- Sn3Ge4Si3 in Cm, +3% biaxial strain in the (11-20) plane: GFN1-xTB (tight binding) energy relative to the unstrained cell 15.59 meV/atom, mean in-plane stress, positive in tension 3.109 GPa
- SnWO₅ in Pmm2: PBE volume 13 Å³ per atom
- ordered Cd₀.₅Hg₀.₅S in R3m, lattice parameters set to MgHgS₂ values: PBE0@PBE calculated smallest direct gap 1.789 eV
- CrMnB8 in P2/m: WC density of states within about 0.2 eV of the Fermi level 0.208 states/eV per atom, spin polarisation near the Fermi level 33.42 %, largest spin moment on one atom 0.549 μB
- TaNbO5 in P21/m: r2SCAN (remark: doubtful: it includes the strain energy of another functional's geometry) energy of formation -3.0 eV per atom
- Mn4Al11 in P-1, +1.2% biaxial strain in the (100) plane: LDA net moment 0.1 μB per atom
- wurtzite MgTe, ε_biax = +1.6% in the (11-20) plane: HSE06@PBE calculated smallest direct gap 2.953 eV [experiment: unstrained MgTe (β, wurtzite, P63mc): band gap = 3.49 eV (direct)]
- Sr₂ZrNbO₆ in P4/mmm, initialized in the P4mm phase: PBEsol energy of formation -3.1 eV per atom
- SiC in P3m1: HSE06 calculated band gap 2.7 eV [experiment: SiC (4H, P63mc): band gap = 3.3 eV]
- SnHfSiO6 in P2, -1.5% uniaxial strain along [010]: PET-OMAD-S (machine-learned potential) volume 20 Å³ per atom
- NiZnN₂Cl₂ in Amm2: LDA density of states within about 0.2 eV of the Fermi level 0.422 states/eV per atom
- ordered Hf₀.₂₅Ti₀.₇₅Se₂ in I-42m, lattice parameters set to HfZr₃Se₈ values: PBE (remark: doubtful: the gap is so narrow that the bands may be crossed or inverted) calculated band gap 0.1 eV
- ordered Mg₀.₂₅Cd₀.₂₅Zn₀.₅O in P4/mmm: PBE+D3 volume 11 Å³ per atom
- orthorhombic CaBr₂, ε_biax = +1.2% in the (100) plane: MACE-MPA-0 (machine-learned potential) lowest optical phonon at the zone centre (negative if imaginary) 17.75 cm⁻¹
- Ga2TeSe in P-3m1, -1.5% uniaxial strain along [1-100]: PBE+D3(BJ) (remark: without LO-TO splitting) top optical phonon 296 cm⁻¹
- MgGeSi2P4 in I-4: LDA (remark: doubtful: it includes the strain energy of another functional's geometry) energy of formation -0.2 eV per atom